DFT results

[AM05] Ca₃PCl₃ perovskite: direction-averaged hole mass m_h (harmonic mean) = 0.412 m_0
[r2SCAN+D3(BJ)] CuI (P3m1), +2% biaxial strain in the (0001) plane, other dimensions held: direction-averaged hole mass m_h (harmonic mean) = 0.761 m_0, E_strained − E_unstrained = 4.604 meV atom⁻¹, mean biaxial stress (tension positive) = 1.532 GPa; vs lab value: unstrained CuI (γ, F-43m): hole mass = 1.4 m_e
[r2SCAN+D3(BJ)] Li₂Bi₂SO₃ (Imm2, #44): direction-averaged hole mass m_h (harmonic mean) = 1.001 m_0
[DFT-PBE] tetragonal AgGaS₂, +2% biaxial (001) strain at constant perpendicular cell length: direction-averaged hole mass m_h (harmonic mean) = 0.389 m_0, mean biaxial stress (tension positive) = 2.408 GPa
[GFN1-xTB (tight binding)] ordered Hf₀.₂₅Ti₀.₇₅O₂ (Cm, #8), -2.25% biaxial (001) strain at constant perpendicular cell length (remark: doubtful): direction-averaged hole mass m_h (harmonic mean) = 3.010 m_0
[DFT-PBEsol] ordered PbSe₀.₂Te₀.₈ (R-3m, #166), -3% strain applied along the [11-20] axis (remark: doubtful: the gap is so narrow that the bands may be inverted): direction-averaged hole mass m_h (harmonic mean) = 0.098 m_0
[DFT-PBEsol] B₃N₂P (Cm, #8), +2.4% strain applied along the [010] axis: direction-averaged hole mass m_h (harmonic mean) = 0.553 m_0, E_strained − E_unstrained = 7.550 meV atom⁻¹, σ (uniaxial, tension positive) = 13.06 GPa
[revTPSS] Rh2O3 (R-3c), +0.5% biaxial strain in the (10-10) plane: direction-averaged hole mass m_h (harmonic mean) = 2.553 m_0
[PBE+D3(BJ)] Al₈Te₂Se₃S₃ (P3m1, #156): direction-averaged hole mass m_h (harmonic mean) = 0.311 m_0
[DFT (LDA)] YScAlN₃ (Cm, #8), +1% strain applied along the [010] axis (remark: doubtful: the gap is so narrow that the bands may be inverted): direction-averaged hole mass m_h (harmonic mean) = 0.420 m_0
[SCAN] KLaSn₂O₆ (P4/mmm, #123) (remark: doubtful): direction-averaged hole mass m_h (harmonic mean) = 1.841 m_0
[PBE+D2] Ge₄SSe₂Te (Pm, #6): direction-averaged hole mass m_h (harmonic mean) = 0.510 m_0